compound & space group & theory & mean electron effective mass [m_e] \\
\hline
C₃H₁₂AlN & R3m, No. 160 & r2SCAN+D3(BJ) & 1.66 \\